{"compound": "BaHf2S4", "space_group": "P2/m, no. 10", "method": "r2SCAN+rVV10", "D_calc [g/cm^3]": 6.10, "E_hull (compound itself excluded from the hull) [meV per atom]": 102, "cohesive energy [eV atom⁻¹]": 5.93, "density of states at the Fermi energy [per eV per atom]": 0.36}